Computed values

At the r²SCAN level, Sc2Nb2AlC2Cl (R-3m, rhombohedral) shows a volume of 16.0 Å³ per atom.